Simulation summary

SnGeSiS6 in Cc, #9 (under an applied pressure of 2 GPa) was studied in LDA, where its hole effective mass m_h* harmonically averaged over directions equals 0.799 m₀.
GeSiO4 in Fmmm, #69 (under an applied pressure of 8 GPa) was studied in GLLB-SC (remark: doubtful), where its hole effective mass m_h* harmonically averaged over directions equals 2.396 m₀.
Within r2SCAN, PbCaHf2O6 in P4/mmm, #123 (remark: doubtful) is found to have a hole effective mass m_h* harmonically averaged over directions of 1.879 m₀.
Ga3InO6 in Cm, #8 was studied in PBE (remark: doubtful), where its hole effective mass m_h* harmonically averaged over directions equals 0.637 m₀.
Within PBEsol, cadmium metastannate (CdSnO3) in R32, #155 (remark: doubtful) is found to have a hole effective mass m_h* harmonically averaged over directions of 1.682 m₀.
Within PBEsol, Li2PbHfSe4 in Pmm2, #25 (under an applied pressure of 1 GPa) (remark: doubtful) is found to have a hole effective mass m_h* harmonically averaged over directions of 0.431 m₀.
Within LDA, Al4InN5 in Immm, #71 is found to have a hole effective mass m_h* harmonically averaged over directions of 1.583 m₀.
Within PBE, Sr2HfTiO6 in I4/m, #87 (+1% [110] uniaxial strain) (remark: doubtful) is found to have a hole effective mass m_h* harmonically averaged over directions of 1.865 m₀.
Within LDA, Pb4S2SeTe in P3m1, #156 is found to have a hole effective mass m_h* harmonically averaged over directions of 0.420 m₀.
InGa2AlAs4 in Cm, #8 (lattice parameters set to InGa2AlP4 values) was studied in PBE, where its hole effective mass m_h* harmonically averaged over directions equals 0.148 m₀.
Na2H3CO4F in P21/m, #11 ((010) in-plane biaxial strain of -2%) was studied in mBJ (remark: doubtful), where its hole effective mass m_h* harmonically averaged over directions equals 8.059 m₀.
NaLiC2 in Imm2, #44 ((010) in-plane biaxial strain of +3%) was studied in PBE+D4, where its hole effective mass m_h* harmonically averaged over directions equals 1.724 m₀, its strain energy equals 3.907 meV per atom and its average in-plane normal stress (+ tensile, − compressive) equals 1.254 GPa.
Within PBE, MgGaAlO4 in Imma, #74 ((001) in-plane biaxial strain of +1%) is found to have a hole effective mass m_h* harmonically averaged over directions of 1.652 m₀, a strain energy of 1.234 meV per atom and an average in-plane normal stress (+ tensile, − compressive) of 2.083 GPa.
Within PBEsol, AgThCuS3 in Cmcm, #63 (lattice parameters set to KThCuS3 values) (remark: doubtful) is found to have a hole effective mass m_h* harmonically averaged over directions of 1.538 m₀.
Within PBEsol, Sr3Hf2O7 in I4/mmm (on the lattice of Sr3Ti2O7) (remark: doubtful) is found to have a hole effective mass m_h* harmonically averaged over directions of 1.282 m₀.
Within PBE, rutile-type calcium bromide in P42/mnm, #136 is found to have a hole effective mass m_h* harmonically averaged over directions of 1.766 m₀.
Within r²SCAN+rVV10, CdSnO2 in P4/nmm, #129 is found to have a hole effective mass m_h* harmonically averaged over directions of 0.641 m₀.
Within PBEsol, InAlO3 in R32, #155 (+1.5% [0001] uniaxial strain) (remark: doubtful) is found to have a hole effective mass m_h* harmonically averaged over directions of 1.696 m₀.
K2Sn2AsSb in P3m1, #156 (uniaxial ε_[1-100] = +2%, ε_⊥ = 0) was studied in LDA (remark: doubtful: the gap is so narrow that the bands may be inverted), where its hole effective mass m_h* harmonically averaged over directions equals 0.316 m₀.
Within LAK, In2ScAlN4 in I-4 (remark: doubtful) is found to have a hole effective mass m_h* harmonically averaged over directions of 3.774 m₀.
Within AM05, BST50 (BaSrTi2O6) in P4mm, #99 (biaxially strained by +3% in the (001) plane, cell otherwise fixed) is found to have a hole effective mass m_h* harmonically averaged over directions of 1.211 m₀.
GaF3 in R-3c was studied in PBEsol (remark: doubtful: two programs disagree under PBEsol), where its hole effective mass m_h* harmonically averaged over directions equals 4.178 m₀.
BaSnHf2O6 in P4/mmm, #123 was studied in PBEsol (remark: doubtful), where its hole effective mass m_h* harmonically averaged over directions equals 0.831 m₀.
KYHf2O6 in P4/mmm was studied in r2SCAN (remark: doubtful), where its hole effective mass m_h* harmonically averaged over directions equals 1.299 m₀.